1. rock-salt InN (space group Fm-3m), (001) surface, 4.7 Å film: DFT-LDA (remark: doubtful) DOS within ~0.2 eV of EF 0.117 states/eV per atom
2. ZnO, (110) film, about 10 Å thick, with Mg for the outermost Zn: DFT (PBE) E_vac − E_VBM 5.21 eV